scission of surface-bound Rh(CH₃)(CO)₂ into surface-bound Rh(CO)₂ and CH₃ on the Al/Rh termination of RhAl(110) by optB88-vdW//rev-vdW-DF2 (remark: this method puts whole depositions too far uphill) => reaction energy for separately adsorbed reactants and products -0.32 eV
CHOH* → HCO* + H* on Mo(110) by RPBE//rev-vdW-DF2 (remark: not checked against measurements) => reaction energy for separately adsorbed reactants and products -1.37 eV
reaction Ru(C2H5)Cp(CO)* → Ru(C2H5)(Cp)* + CO* on Ru(0001) by rev-vdW-DF2 (remark: this method puts whole depositions too far uphill) => reaction energy for separately adsorbed reactants and products -0.12 eV
a-InGaZnO₄ surface, OH coverage 6.9 nm⁻², reaction O-AlMe2* + H2O → O-AlMe(OH)* + CH4 (co-reactant's ligand exchange; following O-H* + AlMe3 → O-AlMe2* + CH4; the grafted Al is bonded to one O and one OH of the surface), lateral cell area of 1.16 nm² by rev-vdW-DF2//r2SCAN+rVV10 (remark: not checked against measurements; one patch of a glass that a learned potential made; other bonds change too) => energy change on going from the separated reactants to the separated products -0.82 eV, pre-desorption reaction energy, from separated reactants to adsorbed products -0.95 eV, energy required to desorb the gaseous product 0.13 eV
amorphous Al2O3 with 7.2 OH per nm², reaction [C2H5S]* + MoCl5 → Cl* + [C2H5S]MoCl4 at a full inhibitor layer of ethanethiol (bound by EtSH + OH* → C2H5S* + H2O; 4.5 per nm²), 1.11 nm² cell by HSE06-D3(BJ)//r2SCAN+rVV10 (remark: not checked against measurements; one patch of a glass that a learned potential made; the slab has a lower form) => final-state energy with products adsorbed, relative to reactants at infinite separation -1.29 eV, ΔE_r for non-interacting reactants going to non-interacting products -0.77 eV
reaction of adsorbed RuCl with adsorbed H to give adsorbed Ru and adsorbed HCl on the Al-terminated (100) surface of RuAl by RPBE//rev-vdW-DF2 (remark: this method puts whole depositions too far uphill) => reaction energy for separately adsorbed reactants and products 1.88 eV
reaction W(C6H6)2* → W(cyclo[CCHCHCHCHCH])(C6H6)* + H* on Si-terminated tetragonal WSi2(112) by rev-vdW-DF2 (remark: this method puts whole depositions too far uphill) => reaction energy for separately adsorbed reactants and products -2.10 eV
dissociation of adsorbed TiNBr₂ into adsorbed TiNBr and Br on the N/Ti-terminated TiN(100) surface by r2SCAN+rVV10//rev-vdW-DF2 (remark: this method puts whole depositions too far uphill) => reaction energy for separately adsorbed reactants and products 0.99 eV
dried amorphous SiO2, with strained, exposed Si and 1.4 free OH per nm², reaction Mo(CO)6 → Mo(CO)5* + CO, 1.45 nm² cell by ωB97M-V//r2SCAN+rVV10 (remark: not checked against measurements; one patch of a glass that a learned potential made; the slab has a lower form) => final-state energy with products adsorbed, relative to reactants at infinite separation 0.11 eV, ΔE_r for non-interacting reactants going to non-interacting products 0.40 eV, energy of desorption of the volatile product 0.29 eV
reaction Ti(CH3NCH2)(N(CH3)2)* → Ti(N(CH3)2)* + CH3NCH2* on Si-terminated C54-TiSi2(111) by r2SCAN+rVV10//rev-vdW-DF2 (remark: this method puts whole depositions too far uphill) => reaction energy for separately adsorbed reactants and products -0.30 eV
Mo(NH₂)F₃(ad) → Mo(HF)(NH)F₂(ad) step on the Mo/N termination of β-Mo₂N(001) by r2SCAN+rVV10//rev-vdW-DF2 (remark: this method puts whole depositions too far uphill; may include the slab's own magnetism) => reaction energy for separately adsorbed reactants and products 2.48 eV
the reaction CCCCC* → CCC* + C2* on Rh(111) by r2SCAN+rVV10//rev-vdW-DF2 (remark: not checked against measurements; the slab's lower magnetic state isn't used) => reaction energy for separately adsorbed reactants and products 0.06 eV
hydroxylated monoclinic ZrO₂(-111) surface with a bridging OH density of 4.5 nm⁻², reaction O-H* + (O)2Zr(NMe2)2* → (O)3Zr(NMe2)* + HNMe2 (later ligand exchange; following O-H* + Zr(NMe2)4 → O-Zr(NMe2)3* + HNMe2 and then O-H* + O-Zr(NMe2)3* → (O)2Zr(NMe2)2* + HNMe2; the grafted Zr is bonded to four O of the surface), lateral cell area of 1.33 nm² by RPBE//r2SCAN+rVV10 (remark: not checked against measurements; may be largely strain; the initial surface has a lower form) => reaction energy ΔE_r to the isolated products 0.57 eV, ΔE_rxn (adsorbed products, before desorption) -0.34 eV
step in which adsorbed CH₂CH and adsorbed O react to give adsorbed C₂H₂ and adsorbed OH on Pt(111) by r2SCAN+rVV10//rev-vdW-DF2 (remark: not checked against measurements) => reaction energy for separately adsorbed reactants and products -0.01 eV
splitting of surface-bound SiF into adsorbed fluorine and silicon atoms on Si-terminated tetragonal MoSi₂(112) by RPBE//rev-vdW-DF2 (remark: not checked against measurements; the surface itself rearranges) => reaction energy for separately adsorbed reactants and products -0.65 eV
SiHN(CH₃)₂* → SiN(CH₃)₂* + H* step on the Si-terminated IrSi(011) slab (axes b < a < c) by rev-vdW-DF2 (remark: not checked against measurements) => reaction energy for separately adsorbed reactants and products 0.43 eV
dissociation of adsorbed cyclo[CH(SiH₃)CHCHCHCH] into adsorbed Cp and adsorbed SiH₃ on Ru/Si-terminated CsCl-type RuSi(110) by r2SCAN+rVV10//rev-vdW-DF2 (remark: not checked against measurements) => reaction energy for separately adsorbed reactants and products 0.28 eV
methyl-terminated OSG (SiCOH) with Me/Si ≈ 0.67 (Si₂₇C₁₈O₄₅H₅₄ cell), reaction Si-O + NH3 → Si-NH2 + H-O of one molecule with one Si-O bond, for one representative 1.61 Å Si–O bond, attacked Si coordinated by 4 O, leaving O by 2 Si, Si–O–Si angle 139° by r2SCAN on r2SCAN+rVV10 geometries (remark: the same calculation in r2SCAN+rVV10 missed its lab check on reaction energies; the glass is a bond-switching model) => net reaction energy E_rxn (reference: molecule in vacuum and empty glass matrix, negative values favorable) 0.90 eV
HN(CH₃)₂_ads → N(CH₃)₂_ads + H_ads on silicon-terminated NiSi₂(111) by rev-vdW-DF2 (remark: not checked against measurements) => reaction energy for separately adsorbed reactants and products -0.13 eV
CHC(ads) → C2(ads) + H(ads) on NiSi(010) (Ni/Si termination, b < a < c) by optB88-vdW//rev-vdW-DF2 (remark: not checked against measurements; the surface itself rearranges) => reaction energy for separately adsorbed reactants and products 0.31 eV
clean (111) surface of copper, reaction C5H9O2* + H2O → tBuCOOH + OH* at a full inhibitor layer of pivalic acid (bound by tBuCOOH → C5H9O2* + ½ H2; 3.4 per nm²), slab cell with a surface area of 1.48 nm² by r2SCAN+rVV10 (remark: this method missed its lab check on layers' densities and losses) => final-state energy with products adsorbed, relative to reactants at infinite separation -0.39 eV, ΔE_r for non-interacting reactants going to non-interacting products 0.64 eV, energy of desorption of the volatile product 1.02 eV
RhF₆* → RhF₅* + F* step on the Si-terminated RhSi(011) slab (MnP prototype, axes b < a < c) by rev-vdW-DF2 (remark: this method puts whole depositions too far uphill) => reaction energy for separately adsorbed reactants and products -2.76 eV
a-Si₃N₄ surface bearing 4.3 NH₂ groups and 4.3 NH groups per nm², reaction Ru(PhEt)(Et-chd) → Ru(PhEt)* + Et-chd (Ru(PhEt)(Et-chd) = (1-ethyl-1,4-cyclohexadiene)(ethylbenzene)ruthenium) at a full inhibitor layer of acetic acid (bound by AcOH + NH2* → C2H3O2* + NH3; 4.3 per nm²), less one molecule per cell,, slab cell with a surface area of 1.16 nm² by HSE06-D3(BJ)//r2SCAN+rVV10 (remark: not checked against measurements; its edge-sharing tetrahedra may be unusually reactive; one patch of a glass that a learned potential made; the separated products may be too high; the slab has a lower form) => ΔE_r for non-interacting reactants going to non-interacting products 1.82 eV
reaction Ni(cyclo[C(CHCH3)CHCHCHCH])* → Ni* + cyclo[C(CHCH3)CHCHCHCH]* on Ni-terminated δ-Ni2Si(100) (axes b < a < c) by RPBE//rev-vdW-DF2 (remark: this method puts whole depositions too far uphill) => reaction energy for separately adsorbed reactants and products 0.48 eV
Si(110), with one H on each top Si atom, reaction Si-H* + AsH3 → Si-AsH2* + H2, 1.25 nm² cell by ωB97M-V//r2SCAN+rVV10 (remark: not checked against measurements) => final-state energy with products adsorbed, relative to reactants at infinite separation -0.38 eV, ΔE_r for non-interacting reactants going to non-interacting products -0.32 eV, energy of desorption of the volatile product 0.05 eV
hydroxylated monoclinic HfO₂(-111) surface with terminal and bridging OH densities of 2.3 and 2.3 nm⁻², respectively, reaction O-H* + SiH3(NSi2H6) → O-SiH3* + disilazane (first ligand exchange), lateral cell area of 1.31 nm² by HSE06-D3(BJ)//r2SCAN+rVV10 (remark: not checked against measurements; other bonds change too) => energy change on going from the separated reactants to the separated products -0.55 eV, pre-desorption reaction energy, from separated reactants to adsorbed products -1.19 eV, energy required to desorb the gaseous product 0.64 eV
amorphous Ta₂O₅ with 4.7×10¹⁴ OH/cm², reaction MoCl5 → MoCl4* + Cl* at a full inhibitor layer of aniline (bound by aniline + OH* → C6H6N* + H2O; 3.9 per nm²), slab cell with a surface area of 1.27 nm² by optB88-vdW//r2SCAN+rVV10 (remark: not checked against measurements; one patch of a glass that a learned potential made; other bonds change too; the slab has a lower form) => final-state energy with products adsorbed, relative to reactants at infinite separation 0.31 eV
W(110) with a terrace F density of 0.9 per nm², etch step *WF + *F → WF2(g) (the W is an adatom, and takes F from the terrace), A = 1.13 nm² per surface cell by rev-vdW-DF2//r2SCAN+rVV10 (remark: not checked against measurements; its electronic state is in doubt) => overall reaction energy to the desorbed products 5.97 eV, E_des(product) 6.21 eV
hydroxylated bixbyite In2O3(111), with 3.4 bridging OH per nm², etch step HCl(g) → Cl (on 1 In) + H (on 1 O) (HCl splitting its H-Cl bond, starting over In and O), 1.78 nm² slab model by RPBE//r2SCAN+rVV10 (remark: not checked against measurements) => energy of reaction (infinitely separated reactants to product) -1.14 eV
NH₂ dissociation to NH + H on Ir(211) with 9.1 preadsorbed NH per nm², lateral cell area: 1.09 nm² by RPBE//rev-vdW-DF2 (remark: not checked against measurements; the layer rearranges into a higher form than its reference, and a lower one may exist) => reaction energy for separately adsorbed reactants and products 0.64 eV
C₂H₅* dissociation into CH₃* + CH₂* on ScSi(010) with a mixed Sc/Si termination (c < a < b) by r2SCAN+rVV10//rev-vdW-DF2 (remark: not checked against measurements; the program warned about an electronic state) => reaction energy for separately adsorbed reactants and products 0.62 eV
dissociation of adsorbed CH₃C(CH)CH₂ into adsorbed CH₃C(CH)CH and H on the Al/Ir-terminated IrAl(110) surface by optB88-vdW//rev-vdW-DF2 (remark: not checked against measurements) => reaction energy for separately adsorbed reactants and products -0.25 eV